Computed values

We ran r2SCAN on cubic InPt7 (space group Fm-3m) and found that its volume per atom is 15.8 Å3/atom.